Simulation summary

We ran r2SCAN+D3(BJ) on AlSb (#63) and found that its density of states N(E) averaged over approximately EF ± 0.4 eV is 0.297 states/eV per atom.
We ran GGA-PBE on Co4NiSn10 (#139) and found that its density of states N(E) averaged over approximately EF ± 0.4 eV is 0.465 states/eV per atom.
When RuRhCo2Al4 (#25) (+1% [001] uniaxial strain) is calculated with GGA-PBEsol, the density of states N(E) averaged over approximately EF ± 0.4 eV is 0.403 states/eV per atom, the strain energy per atom is 1.113 meV/atom and the tension-positive uniaxial stress is 3.111 GPa.
We ran GGA-PBE on TaGe2 (#62) (lattice fixed to that of MoGe2) and found that its density of states N(E) averaged over approximately EF ± 0.4 eV is 0.454 states/eV per atom.
We ran LAK on NbZrP (Pnma) and found that its density of states N(E) averaged over approximately EF ± 0.4 eV is 0.505 states/eV per atom.
When SnGe10Si (#6) (+0.75% [001]/[010] shear strain) is calculated with GGA-PBE, the density of states N(E) averaged over approximately EF ± 0.4 eV is 0.052 states/eV per atom.
We ran LDA on Ge5C7 (Cm) (at 6 GPa) and found that its density of states N(E) averaged over approximately EF ± 0.4 eV is 0.141 states/eV per atom.
When In2B4As3P3 (#38) is calculated with LDA, the density of states N(E) averaged over approximately EF ± 0.4 eV is 0.319 states/eV per atom.
We ran GGA-PBE on ZrFe6Si6 (#191) (remark: not the ground state) and found that its density of states N(E) averaged over approximately EF ± 0.4 eV is 0.834 states/eV per atom, its DOS spin polarization near EF is -41.13 % and its maximum site-projected spin moment is 1.288 μB.
When W6Ir5Pt (#25) (pressurized to 2.5 GPa) is calculated with revTPSS, the density of states N(E) averaged over approximately EF ± 0.4 eV is 0.565 states/eV per atom.
When Cr2MoO9 (#65) is calculated with LDA, the density of states N(E) averaged over approximately EF ± 0.4 eV is 0.346 states/eV per atom and the maximum site-projected spin moment is 0.000 μB.
We ran GGA-PBEsol on Hf3Ni2Si3 (Cmcm) (-3% biaxial strain in the (001) plane, other dimensions held) and found that its density of states N(E) averaged over approximately EF ± 0.4 eV is 0.484 states/eV per atom, its strain energy per atom is 39.98 meV/atom and its average in-plane stress (tensile positive) is -15.20 GPa.